{"compound": "vapor-phase ligand metathesis of Sn(CH3)4 with Si2H6 giving SnH(CH3)3 and CH3SiH2SiH3", "method": "transition-state theory with Eckart tunneling on PW6B95-D3(BJ)//ωB97X-D3(BJ)", "remark": "not checked against measurements", "log10 of the bimolecular rate constant in cm³/(molecule·s) at 100 °C (high-pressure limit)": -47.0, "log10 of the bimolecular rate constant in cm³/(molecule·s) at 200 °C (high-pressure limit)": -40.0, "log10 of the bimolecular rate constant in cm³/(molecule·s) at 300 °C (high-pressure limit)": -35.5, "log10 of the bimolecular rate constant in cm³/(molecule·s) at 400 °C (high-pressure limit)": -32.3}
{"compound": "vapor-phase ligand metathesis of WH2(O)F2 with BH3 giving WH3(O)F and BH2F", "method": "transition-state theory with Eckart tunneling on r2SCAN-D4//ωB97X-D3(BJ)", "remark": "not checked against measurements; in ωB97M-V at 300 °C it's limited by collisions, so only an upper bound; overstated, as the saddle lies below the reactants", "log10 of the bimolecular rate constant in cm³/(molecule·s) at 100 °C (high-pressure limit)": -9.2, "log10 of the bimolecular rate constant in cm³/(molecule·s) at 200 °C (high-pressure limit)": -9.2, "log10 of the bimolecular rate constant in cm³/(molecule·s) at 300 °C (high-pressure limit)": -9.1, "log10 of the bimolecular rate constant in cm³/(molecule·s) at 400 °C (high-pressure limit)": -9.1}